Computed values

| Crystal | Space group | System | Theory | Remark | Surface formation energy [J/m²] |
|---|---|---|---|---|---|
| Hf₃N | No. 182 | (112̄0) facet, 11.0 Å film | HSE06 | doubtful: it includes the strain energy of another functional's geometry | 2.85 |
| AlAu₆La₂ | No. 164 | (112̄0) facet, 6.3 Å film | r2SCAN+SOC | doubtful: it includes the strain energy of another functional's geometry | 0.97 |
| InMgCa | No. 189 | (101̄0) facet, 20.7 Å film | PET-OMAD-S (machine-learned potential) | - | 0.79 |
| CuAu₂Ti | No. 123 | (110) facet, 4.2 Å film | GGA-PBEsol | - | 1.51 |
| Al₂Ga₃InP₆ | No. 5 | (100) facet, 5.9 Å film | GGA-PBEsol | - | 0.97 |
| CdK₂GeSe₄ | No. 121 | (100) facet, 11.9 Å film | WC | doubtful: it includes the strain energy of another functional's geometry | 0.24 |
| GaCr₂N | No. 160 | (112̄0) facet, 4.2 Å film | PET-OMat-S (machine-learned potential) | - | 1.75 |
| NiCoZr₂ | No. 11 | (100) facet, 9.8 Å film | PET-OMat-S (machine-learned potential) | - | 1.27 |